Simulation summary

## β-Si3N4(0001) with 6.0 NH2 and 6.0 NH per nm², band of the antisymmetric N-H stretch of NH2 bonded to Si (2 modes per cell) at the reacting site after the step N-H* + Hf(NEtMe)4 → N-Hf(NEtMe)3* + HNEtMe, 1.5 nm² cell
r²SCAN+rVV10 results
remark: not checked against measurements; the product may have lower forms
I_IR per cell (E ⊥ surface): 0.3 km/mol

## OH-terminated amorphous SiO2 (4.1 OH nm⁻²), band of the antisymmetric Si-O stretch of O bonded to two Si (the lower in wavenumber of 2 such; one mode per cell) at the reacting site after the step O-H* + O-SiH3* → (O)2SiH2* + H2 (earlier: SiH3(NiPr2) binds at O-H and loses NiPr2 as HNiPr2), 1.5 nm² cell
rev-vdW-DF2 results
remark: not checked against measurements; one small patch, and a learned potential made the glass; the product may have lower forms
I_IR per cell (E ⊥ surface): 19 km/mol

## clean Si(001)-2×1, band of the symmetric Si-H stretch of SiH2 bonded to two Si (one mode per cell) at the reacting site after the step SiH2(g) → SiH2* (at the two atoms of one dimer (bare Si and bare Si)), 2.4 nm² cell
PBEsol results
remark: not checked against measurements; the product may have lower forms; rough, from few k-points
absolute IR intensity A per cell (E ∥ surface, both directions summed): 0.2 km/mol

## (2×1)-reconstructed Ge(100) surface with each dimer atom capped by a single H, band of the Ge-Cl stretch of Cl bonded to Ge (one mode per cell) at the reacting site after the step Ge-H* + HfCl4 → Ge-Cl* + HfHCl3, 1.3 nm² cell
PBEsol results
remark: not checked against measurements; the product may have lower forms; rough, from few k-points
absolute IR intensity A per cell (E ∥ surface, both directions summed): 15 km/mol

## hydroxylated α-Al2O3(0001), with 15.3 bridging OH per nm², band of the symmetric C-H stretch of CH3 bonded to Si (3 modes per cell) at the reacting site after the step O-H* + SiMe3(NMe2) → O-SiMe3* + HNMe2, 1.4 nm² cell
rev-vdW-DF2 results
remark: not checked against measurements; the product may have lower forms
I_IR per cell (E ⊥ surface): 11 km/mol